Computed values

At the MACE-MPA-0+D3(BJ) (machine-learned potential) level, Sn2GeSiO8 [Pmmm] (remark: doubtful: the cell and its end members may not have kept one structure) shows an energy of mixing from Ge3SiO8 and Sn3SiO8 in the Pmmm structure of -2.367 meV/atom.